Simulation summary

LAK on r2SCAN geometries run on amorphous Ga-Zn oxide (Ga:Zn = 1:1), O atom (bonded to 1 Ga and 3 Zn; 3.28 Å from the defect) at an O vacancy (charge 0; the missing O was bonded to 1 Ga and 2 Zn; nearest metals Ga at 1.4 Å, Zn at 1.6 Å, Zn at 2.2 Å, Ga at 3.1 Å and Ga at 3.5 Å) (remark: such values missed their lab check; a learned potential made the glass) finished: quadrupole coupling C_Q of ¹⁷O = -3.17 MHz
HSE06 ΔSCF on r2SCAN+rVV10 geometries run on clean (110) surface of GaAs, surface Ga atom (bonded to 3 As, and to O of the adsorbate; 0.5 Å below the adsorbate-free surface's top heavy atom) beside intact adsorbed acetic acid, coverage 0.74 × 10¹⁴ cm⁻² (remark: its lab check passed, but had no case like this; its calibration, in a metal, may not carry over) finished: core-level Ga 2p3/2 binding energy (from the vacuum level of the adsorbate-free surface, calibrated to one measured line) = 1122.04 eV
RPBE//rev-vdW-DF2 run on CH3C(O)CHC(CH2)O adsorbed on Al/Ir-terminated IrAl(110) (remark: the same calculation in rev-vdW-DF2 missed its lab check) finished: formation energy (against CH4(g), H2O(g) and H2(g)) = 6.44 eV
r2SCAN run on amorphous InGaZnO4 (cooled at 3 K/ps), Ga atom (bonded to 4 O; 2.66 Å from the defect) at interstitial H (charge -1; as H on metal; nearest metals Zn at 1.7 Å, Zn at 1.9 Å, In at 2.2 Å, Ga at 2.7 Å and Ga at 3.1 Å) (remark: such values missed their lab check; a learned potential made the glass; usually not the lowest form at this charge; includes a lasting rearrangement of the glass) finished: quadrupole coupling C_Q of ⁷¹Ga = 12.4 MHz, field-gradient asymmetry η = 0.56
ωB97M-V//PBE0-D3(BJ) run on the gas-phase reaction BiH2(hmds) → BiH + SiMe3(NHSiMe3), hmds: bis(trimethylsilyl)amido (remark: not checked against measurements; the products need a change of spin) finished: activation enthalpy at 298 K (one step) = 145.0 kJ/mol, Gibbs energy of activation at 298 K and 1 bar (one step) = 144 kJ/mol, Gibbs energy of activation at 500 K and 1 bar (one step) = 145 kJ/mol, Gibbs energy of activation at 700 K and 1 bar (one step) = 146 kJ/mol
r2SCAN + Landauer transport run on Ta at the Σ5 (210)[001] symmetric tilt grain boundary of Rh (fcc), substitutional solute on the Rh site, 3.1 atoms nm⁻² (remark: this method missed its lab check on pure metals' clean boundaries; may not be converged) finished: specific resistance added to the clean boundary's = 0.169 fΩ m², specific resistance = 0.478 fΩ m², mean electron reflection probability = 53.0 %, Landauer conductance per area = 1.108 ×10¹⁵ S/m²
ωB97M-V//ωB97X-D3(BJ) run on gaseous Fe(dmbd), name: (2,3-dimethylbutadiene)iron finished: ground-state spin multiplicity = 5
HSE06 on r2SCAN geometries run on Ga₂O₃ in the amorphous state, Ga atom (bonded to 5 O; 3.51 Å from the defect) at an O vacancy (charge +2; the missing O was bonded to 3 Ga; nearest metals Ga at 2.4 Å, Ga at 2.5 Å, Ga at 2.6 Å, Ga at 3.5 Å and Ga at 3.5 Å) (remark: such values missed their lab check; a learned potential made the glass; includes a lasting rearrangement of the glass) finished: quadrupole coupling C_Q of ⁷¹Ga = 16.3 MHz